Crystal, Symmetry, Case, Functional, Result
C17H15N3O4S, "P-1, No. 2", self-trapped hole (STH), r²SCAN+rVV10, polaron stabilization energy 0.16 eV; height of the level above the top of the valence band 0.41 eV; strain energy of the distorted lattice 0.25 eV
silver zinc phosphate, "P21, No. 4", self-trapped hole (STH), r2SCAN, polaron stabilization energy 1.08 eV; height of the level above the top of the valence band 2.29 eV; strain energy of the distorted lattice 1.21 eV; hopping energy barrier E_hop 0.40 eV